Calculated properties

Task: estimate the LDA result for W substituting for Mo in TaMoSe4 in P-6m2 (under -0.75% of biaxial strain in the (0001) plane, 1 in 4) (remark: doubtful: it includes the strain energy of another functional's geometry).
Answer: substitutional energy 0.4 eV

Task: estimate the PBEsol result for a gallium dopant on an indium site (Ga$_{In}$) in chalcopyrite CuInSe$_2$ (1 in 8).
Answer: substitutional energy -0.1 eV

Q: What does PBE give for S substituting for N (next to 2 Ge and 1 Si) in Ge3Si3N8 in P-6 (1 in 16) (remark: doubtful: it includes the strain energy of another functional's geometry)?
A: The substitutional energy is 3.6 eV.

Task: estimate the PBE result for Zn substituting for Al (next to 6 Al and 8 Ru) in Ru2Cu3Al5 in P4/mmm (1 in 20) (remark: doubtful).
Answer: substitutional energy 1.5 eV

Q: What does PET-MAD-S 1.6 (machine-learned potential) give for a germanium dopant on a gallium site (Ge$_{Ga}$) (site 1 of 2) in defect chalcopyrite HgGa$_2$Te$_4$ (1 in 10)?
A: The substitutional energy is 1.1 eV.

Task: estimate the r2SCAN+rVV10 result for substitutional silicon (Si$_{Sb}$) in A7 Sb (1 in 32) (remark: doubtful: it includes the strain energy of another functional's geometry).
Answer: substitutional energy 0.7 eV

Task: estimate the r2SCAN result for a platinum dopant on a copper site (Pt$_{Cu}$) in MoSi2-type Hf$_2$Cu in I4/mmm (under -0.8% of biaxial strain in the (001) plane, 1 in 9).
Answer: substitutional energy -2.0 eV

Q: What does PBE give for Cd substituting for Ga in GaTe in P-3m1 (1 in 18)?
A: The substitutional energy is 0.0 eV.

Task: estimate the PBEsol result for Ta substituting for Hf in HfTiO4 in P21212 (1 in 4) (remark: doubtful: two programs disagree under PBEsol).
Answer: substitutional energy 2.3 eV

Q: What does PBE give for a tellurium dopant on a selenium site (Te$_{Se}$) in HfSSe in P$\bar{6}$m2 (1 in 8) (remark: doubtful: it includes the strain energy of another functional's geometry)?
A: The substitutional energy is 0.8 eV.

Task: estimate the PBEsol result for an antimony dopant on a tin site (Sb$_{Sn}$) (next to 1 Si and 3 Sn) in ordered Sn$_{0.4}$Si$_{0.6}$ in C2/m (1 in 12).
Answer: substitutional energy 0.4 eV

Q: What does PBEsol give for a boron dopant on a silicon site (B$_{Si}$) in CdSiCTe in P3m1 (1 in 9)?
A: The substitutional energy is 0.2 eV.